Computed values

With rev-vdW-DF2, we obtain for the reaction AlH(CH3)2Cl* + RuCl(CO)3* → Ru(CH3)Cl(CO)3* + AlH(CH3)Cl* on Al-terminated RuAl(100) (remark: this method puts whole depositions too far uphill) a reaction energy (each species adsorbed separately) of 0.87 eV.